Simulation summary

Ru2Al3 in I4/mmm, tetragonal, Cl on Al's site near Al on Ru's site by PBEsol (remark: not checked against measurements) → formation energy relative to that of off-center Cl on Ru's site -0.29 eV